Calculated properties

At the SevenNet-0 (machine-learned potential) level, Hf6CN2 (P-31m) shows a Voigt–Reuss–Hill shear modulus of 50.89 GPa, a modulus of elasticity (Hill average) of 139.2 GPa, an elastic constant C11 of 303.8 GPa, an elastic constant C12 of 136.2 GPa, an elastic constant C13 of 123.1 GPa and an elastic constant C33 of 228.9 GPa.
According to HSE12, CaLaCo4As4 (#123) has a calculated energy band gap of 0.00 eV.